formula, case, functional, remark, minimum adsorbate–substrate bond length d(Cl–Ir) [Å], largest Cl(adsorbate)–Ir(surface) bond distance [Å], height h above the top non-H atom of the adsorbate-free slab [Å]
uncovered (111) face of iridium, "Cl atom (bonded to 3 Ir of the surface) of the adsorbed product of the step BCl3 → BCl2* + Cl*, 0.98 nm⁻² coverage", r2SCAN+rVV10, the product may have lower forms, 2.48, 2.49, 1.9